Calculated properties

At the a calculation of effective masses (r²SCAN on HSE06's structure, without spin-orbit coupling) level, rutile hafnia in P4<sub>2</sub>/mnm, no. 136 shows a splitting between the spin-up and spin-down conduction band minima of 0.00 eV, a vertical energy gap from the conduction band edge to the next band up of 0.13 eV, a minimum energy spacing between the highest and second-highest valence bands near the band edge of 0.40 eV, a m<sub>h</sub>* along the lightest direction of 1.98 mₑ, a hole effective mass in the heaviest direction of 2.24 mₑ and a splitting between the spin-up and spin-down valence band maxima of 0.00 eV. At the a calculation of effective masses (r²SCAN on HSE06's structure, without spin-orbit coupling) level, Li2AuPO4 in Pmn21 shows a splitting between the spin-up and spin-down conduction band minima of 0.00 eV, a vertical energy gap from the conduction band edge to the next band up of 1.48 eV, a minimum energy spacing between the highest and second-highest valence bands near the band edge of 0.00 eV, a m<sub>h</sub>* along the lightest direction of 0.92 mₑ, a hole effective mass in the heaviest direction of 5.27 mₑ and a splitting between the spin-up and spin-down valence band maxima of 0.00 eV. According to a calculation of effective masses (r²SCAN on HSE06's structure, without spin-orbit coupling), cubic bismuth pyrotitanate in Fd-3m, no. 227 has a splitting between the spin-up and spin-down conduction band minima of 0.00 eV, a vertical energy gap from the conduction band edge to the next band up of 0.00 eV, a minimum energy spacing between the highest and second-highest valence bands near the band edge of 0.00 eV, a m<sub>h</sub>* along the lightest direction of 3.93 mₑ, a hole effective mass in the heaviest direction of 3.93 mₑ and a splitting between the spin-up and spin-down valence band maxima of 0.00 eV. According to a calculation of effective masses (r²SCAN on HSE06's structure, without spin-orbit coupling), orthorhombic LiAg<sub>2</sub>PO<sub>4</sub> in Pmn2<sub>1</sub>, no. 31 has a splitting between the spin-up and spin-down conduction band minima of 0.00 eV, a vertical energy gap from the conduction band edge to the next band up of 3.36 eV, a minimum energy spacing between the highest and second-highest valence bands near the band edge of 0.00 eV, a m<sub>h</sub>* along the lightest direction of 1.88 mₑ, a hole effective mass in the heaviest direction of 9.79 mₑ and a splitting between the spin-up and spin-down valence band maxima of 0.00 eV. According to a calculation of effective masses (r²SCAN on HSE06's structure, without spin-orbit coupling), monoclinic tin(IV) pyrophosphate in P2<sub>1</sub>/c, no. 14 has a splitting between the spin-up and spin-down conduction band minima of 0.00 eV, a vertical energy gap from the conduction band edge to the next band up of 0.65 eV, a minimum energy spacing between the highest and second-highest valence bands near the band edge of 0.00 eV, a m<sub>h</sub>* along the lightest direction of 3.31 mₑ, a splitting between the spin-up and spin-down valence band maxima of 0.00 eV and an energy separation to the next band at the valence band maximum of 0.00 eV. At the a calculation of effective masses (r²SCAN on HSE06's structure, without spin-orbit coupling) level, tetragonal GeTa<sub>8</sub>TeO<sub>25</sub> in I-4, no. 82 shows a splitting between the spin-up and spin-down conduction band minima of 0.00 eV, a vertical energy gap from the conduction band edge to the next band up of 0.93 eV, a minimum energy spacing between the highest and second-highest valence bands near the band edge of 0.00 eV, a m<sub>h</sub>* along the lightest direction of 3.02 mₑ, a hole effective mass in the heaviest direction of 6.03 mₑ and a splitting between the spin-up and spin-down valence band maxima of 0.00 eV. According to a calculation of effective masses (r²SCAN on HSE06's structure, without spin-orbit coupling), orthorhombic Li<sub>2</sub>CdPO<sub>3</sub>N in Pmn2<sub>1</sub>, no. 31 has a splitting between the spin-up and spin-down conduction band minima of 0.00 eV, a vertical energy gap from the conduction band edge to the next band up of 1.66 eV, a minimum energy spacing between the highest and second-highest valence bands near the band edge of 0.00 eV, a m<sub>h</sub>* along the lightest direction of 4.13 mₑ, a hole effective mass in the heaviest direction of 21.5 mₑ and a splitting between the spin-up and spin-down valence band maxima of 0.00 eV. According to a calculation of effective masses (r²SCAN on HSE06's structure, without spin-orbit coupling), tetragonal Zn<sub>5</sub>BeSe<sub>4</sub>Br<sub>4</sub> in P-42m, no. 111 has a splitting between the spin-up and spin-down conduction band minima of 0.00 eV, a vertical energy gap from the conduction band edge to the next band up of 1.01 eV, a minimum energy spacing between the highest and second-highest valence bands near the band edge of 0.00 eV, a m<sub>h</sub>* along the lightest direction of 0.98 mₑ, a splitting between the spin-up and spin-down valence band maxima of 0.00 eV and an energy separation to the next band at the valence band maximum of 0.00 eV. At the a calculation of effective masses (r²SCAN on HSE06+D3's structure, without spin-orbit coupling) level, orthorhombic tellurium dioxide in Pbca, no. 61 shows a splitting between the spin-up and spin-down conduction band minima of 0.00 eV, a vertical energy gap from the conduction band edge to the next band up of 0.60 eV, a minimum energy spacing between the highest and second-highest valence bands near the band edge of 0.00 eV, a m<sub>h</sub>* along the lightest direction of 1.06 mₑ, a hole effective mass in the heaviest direction of 3.88 mₑ and a splitting between the spin-up and spin-down valence band maxima of 0.00 eV. At the a calculation of effective masses (r²SCAN on HSE06's structure, without spin-orbit coupling) level, orthorhombic magnesium selenate in Cmcm, no. 63 shows a splitting between the spin-up and spin-down conduction band minima of 0.00 eV, a vertical energy gap from the conduction band edge to the next band up of 1.46 eV, a minimum energy spacing between the highest and second-highest valence bands near the band edge of 0.16 eV, a m<sub>h</sub>* along the lightest direction of 1.29 mₑ, a hole effective mass in the heaviest direction of 8.49 mₑ and a splitting between the spin-up and spin-down valence band maxima of 0.00 eV. According to a calculation of effective masses (r²SCAN on HSE06's structure, without spin-orbit coupling), orthorhombic Mg<sub>2</sub>InPN<sub>4</sub> in Pmn2<sub>1</sub>, no. 31 has a splitting between the spin-up and spin-down conduction band minima of 0.00 eV, a vertical energy gap from the conduction band edge to the next band up of 1.52 eV, a minimum energy spacing between the highest and second-highest valence bands near the band edge of 0.41 eV, a m<sub>h</sub>* along the lightest direction of 0.84 mₑ, a hole effective mass in the heaviest direction of 8.17 mₑ and a splitting between the spin-up and spin-down valence band maxima of 0.00 eV. At the a calculation of effective masses (r²SCAN on HSE06's structure, without spin-orbit coupling) level, monoclinic Ga(SeO<sub>4</sub>)F in C2/c, no. 15 shows a splitting between the spin-up and spin-down conduction band minima of 0.00 eV, a vertical energy gap from the conduction band edge to the next band up of 1.59 eV, a minimum energy spacing between the highest and second-highest valence bands near the band edge of 0.18 eV, a m<sub>h</sub>* along the lightest direction of 2.19 mₑ, a hole effective mass in the heaviest direction of 6.69 mₑ and a splitting between the spin-up and spin-down valence band maxima of 0.00 eV.